First-principles data

Q: What does r²SCAN give for W diffusion along the Σ19 (116)[1-10] symmetric tilt grain boundary in bcc Mo (remark: this method missed its lab check)?
A: The energy difference between substitutional W and the most stable state of W there is 0.00 eV, the energy of substitutional W paired with an Mo-site vacancy, relative to the lowest-energy W state there is 1.06 eV and the relative stability of the W interstitial/interstitialcy (energy above the lowest-energy W state there) is 0.42 eV.

Task: estimate the LAK with a full core hole on r2SCAN geometries result for an O atom (neighbours In at 2.12 Å (which has 5 O), In at 2.18 Å (6 O), In at 2.22 Å (5 O), In at 2.23 Å (6 O); 2.38 Å from the defect) at an O vacancy (charge +2; the missing O was bonded to 3 In and 1 Zn; nearest metals Zn at 1.9 Å, In at 2.1 Å, In at 2.4 Å, In at 2.9 Å and In at 3.3 Å) in amorphous oxide of In and Zn in the atomic ratio 2:1 (remark: such values missed their lab check; a learned potential made the glass; includes a lasting rearrangement of the glass).
Answer: O K-edge absorption onset shift relative to the same atom without the defect 0.37 eV and centre-of-gravity shift of the O K-edge absorption spectrum with respect to the same atom in the defect-free cell -0.20 eV

Task: estimate the r2SCAN with half a core hole result for an O atom (neighbours Ga at 1.83 Å (which has 4 O), Ga at 1.93 Å (5 O), Ga at 1.97 Å (4 O); 3.03 Å from the defect) at an O vacancy (charge 0; the missing O was bonded to 3 Ga; nearest metals Ga at 1.4 Å, Ga at 1.7 Å, Ga at 2.3 Å, Ga at 3.3 Å and Ga at 3.4 Å) in am-Ga2O3 (convolved with a 1 eV broadening function, energies calibrated on the observed peak of ZnO) (remark: not checked against measurements; a learned potential made the glass; includes a lasting rearrangement of the glass).
Answer: O K-edge XANES peak cross-section (only peak) 1.39 Mb

Q: What does binary-encounter-Bethe (BEB) theory on Hartree-Fock orbitals with an ωB97M-V threshold give for gaseous PMe (name: methylphosphorus) (remark: this method missed its lab check)?
A: The total electron-impact ionization cross section at the peak is 6.97 Å².

Task: estimate the r2SCAN+rVV10 on rescaled rev-vdW-DF2 geometries result for interstitial O in the Ti(0001) subsurface (O: 1.9 at./nm², strongest-binding site ≤ 2.15 Å deep) (remark: the same calculation in rev-vdW-DF2 missed its lab check on pure metals; magnetic, but relaxed without spin).
Answer: O absorption energy relative to H2O(g) − H2(g) (negative if exothermic) -3.21 eV and ΔE vs. O(ads) 0.80 eV

Task: estimate the r2SCAN on r2SCAN+rVV10 geometries result for a C atom (bonded to 2 H, C and Al; one of 2 alike) of intact adsorbed AlEt3 on fluorinated (-111) face of monoclinic-phase HfO2 carrying 18.3 fluorine atoms per square nanometer (adsorbed at an areal density of 0.76/nm²) (remark: the surface is metastable, as it has a lower form; partly dissociated, with a bond stretched by over 18%; a bond of the surface opens).
Answer: ground-state Bader charge of C -0.72 e, Bader charge on C in the core-hole state, including the charge of the hole -1.34 e, Bader electrons gained by the adsorbate upon core-hole creation (overestimates the charge transfer) 0.11 and initial-state ΔBE(C 1s) range across like atoms (max − min) 0.16 eV

Q: What does r2SCAN on HSE06 geometries give for Mg substituting for Zr next to interstitial H in baddeleyite (ZrO2) (charge 0, spin 1/2, about C1 symmetry, nucleus: O with 1 Mg at 2.12 Å and 3 Zr at 2.15 to 2.26 Å, 2.61 Å from the atom with the most spin) (remark: this charge is never the stable one; the sign means little, as η is near 1)?
A: The electric quadrupole interaction constant eQV_zz/h of O-17 is -0.93 MHz.

Task: estimate the rev-vdW-DF2 result for the band of the bend of OH bonded to Si (mixed with the Si-O stretch of OH bonded to Si; motion of the slab's own bonds; one mode per cell) at the reacting site before the step O-H* + GaMe3 → O-GaMe2* + CH4 on (101)-oriented alpha-cristobalite SiO2 with 4.9 Q3 Si-OH surface sites per nm² (1.6 nm² supercell) (remark: not checked against measurements).
Answer: out-of-plane IR intensity per cell 11 km/mol